Computed values

Crystal; Case; Theory; Remark; Thermodynamic threshold energy at 0 K [eV]
gas-phase dissociative electron attachment e⁻ + AlCl(OMe) → AlCl + OCH3⁻; -; B2GP-PLYP-D3(BJ)//ωB97X-D3(BJ); not checked against measurements; 1.37
gas-phase dissociative electron attachment e⁻ + GaMe2(Me-amd) → GaMe(Me-amd) + CH3⁻; Me-amd: N,N'-dimethylacetamidinato; ωB97M-V//ωB97X-D3(BJ); not checked against measurements; 3.28